When Cr on the Ru site in cubic RuSi (Pm3̄m, no. 221) is calculated with DFT-r2SCAN, the Bader charge of Cr is 0.30 e, the magnetic moment of Cr is 0 μB, the relaxation volume is -3.2 Å³, the shortest Cr-Si distance is 2.45 Å and the shortest Cr-Ru distance is 2.95 Å.